Simulation summary

Boltzmann transport with scattering in proportion to the density of states (r2SCAN's bands fitted to HSE06's, with spin-orbit coupling) predicts that Na2PdH4 (I4/mmm, No. 139) (temperature: 600, bands: hse06, doping: 21) has a Seebeck coefficient with 10²¹ electrons per cm³ at 600 K, with scattering in proportion to the density of states of -37 μV/K and a Seebeck coefficient with 10²¹ holes per cm³ at 600 K, with scattering in proportion to the density of states of 141 μV/K.

scattering in proportion to the density of states in r2SCAN with spin-orbit coupling predicts that ScSCl (Pmmn) (temperature: 600, doping: 21) has a Seebeck coefficient with 10²¹ electrons per cm³ at 600 K, with scattering in proportion to the density of states of -142 μV/K and a Seebeck coefficient with 10²¹ holes per cm³ at 600 K, with scattering in proportion to the density of states of 11 μV/K.

Boltzmann transport with scattering in proportion to the density of states (r2SCAN's bands fitted to HSE06's, with spin-orbit coupling) gives Mg3NbON3 (Pm-3m, No. 221) (temperature: 600, bands: hse06, doping: 21) a Seebeck coefficient with 10²¹ electrons per cm³ at 600 K, with scattering in proportion to the density of states of -51 μV/K and a Seebeck coefficient with 10²¹ holes per cm³ at 600 K, with scattering in proportion to the density of states of -3 μV/K.

scattering in proportion to the density of states in r2SCAN with spin-orbit coupling gives NiHfS2 (P63mc, No. 186) (temperature: 600, doping: 21) a Seebeck coefficient with 10²¹ electrons per cm³ at 600 K, with scattering in proportion to the density of states of -110 μV/K and a Seebeck coefficient with 10²¹ holes per cm³ at 600 K, with scattering in proportion to the density of states of -20 μV/K.

scattering in proportion to the density of states in r2SCAN with spin-orbit coupling gives CeCu2P2 (P-3m1, No. 164) (temperature: 600, doping: 21) a Seebeck coefficient with 10²¹ electrons per cm³ at 600 K, with scattering in proportion to the density of states of 55 μV/K and a Seebeck coefficient with 10²¹ holes per cm³ at 600 K, with scattering in proportion to the density of states of 116 μV/K.

Boltzmann transport with scattering in proportion to the density of states (r2SCAN's bands fitted to HSE06's, with spin-orbit coupling) predicts that sulvanite copper niobium sulfide (temperature: 600, bands: hse06, doping: 21) has a Seebeck coefficient with 10²¹ electrons per cm³ at 600 K, with scattering in proportion to the density of states of -85 μV/K and a Seebeck coefficient with 10²¹ holes per cm³ at 600 K, with scattering in proportion to the density of states of 65 μV/K.

scattering in proportion to the density of states in r2SCAN with spin-orbit coupling predicts that PdBr2 (C2/c) (temperature: 600, doping: 21) has a Seebeck coefficient with 10²¹ electrons per cm³ at 600 K, with scattering in proportion to the density of states of -43 μV/K and a Seebeck coefficient with 10²¹ holes per cm³ at 600 K, with scattering in proportion to the density of states of 51 μV/K.